Calculated properties

| crystal | symmetry | system | method | density of states within about 0.2 eV of the Fermi energy [states/eV per atom] | strain energy [meV per atom] | half-trace of the in-plane stress tensor (compression negative) [GPa] |
|---|---|---|---|---|---|---|
| monoclinic W5TaTi2 | C2/m, no. 12 | +4.5% biaxial (001) strain at constant perpendicular cell length | r2SCAN | 0.918 | 94.71 | 19.10 |